Hf migration along the Ti-terminated Cu(111)/TiN(111) coincidence interface, 4:3 lattice match, 30° rotation, strains of -2.4% and -2.4% in TiN by RPBE (remark: the same calculation in r2SCAN missed its lab check; an idealized interface) -> relative energy of substitutional Hf, referenced to the most stable Hf state there 0.00 eV, energy of the Hf_Cu–v_Cu pair above the most favourable Hf configuration there 0.42 eV, E(Hf interstitial or interstitialcy) − E(most stable Hf state there) 0.39 eV